Computed values

Task: estimate the PBE0@PBE result for ferroelectric orthorhombic HfO2.
Answer: calculated direct gap Eg,dir 7.283 eV
As measured, HfO2 (phase not stated) has a smallest direct gap of 5.9 eV.

Task: estimate the DFT (r2SCAN) result for orthorhombic LaSbO4 in Pbcn.
Answer: volume 15.1 Å³/atom